Simulation summary

Crystal; Case; Theory; Remark; ¹⁷O quadrupolar coupling constant C_Q [MHz]
reduced-density amorphous InGaZnO4 (ρ = 5.24 g cm⁻³); "O atom (bonded to 1 Ga and 2 Zn; 2.36 Å from the defect) at interstitial H (charge +1; as a hydroxyl; nearest metals Zn at 2.6 Å, In at 2.6 Å, In at 2.7 Å, Zn at 2.9 Å and Zn at 3.1 Å)"; HSE06 on r²SCAN geometries; "such values missed their lab check; a learned potential made the glass"; 5.02